First-principles data

formula; space group; case; method; remark; computed widest gap in the density of states around EF [eV]
Al5Ga3P8; R3m; neutral gallium vacancy (V_Ga) (site 3 of 3), 48 atoms per supercell; HLE16; doubtful; 1.242